Calculations on ZrTiN2 (P4/mmm) (+2.4% biaxial strain in the (001) plane) with PBEsol yield a density of states within about 0.2 eV of the Fermi energy of 0.446 states/eV per atom and a ⟨v_F⟩ of 6.908 10⁵ m/s.
Calculations on Cd1 Pb2 (I4/mmm) (in the Pb2In lattice) with PBE yield a ⟨v_F⟩ of 10.58 10⁵ m/s.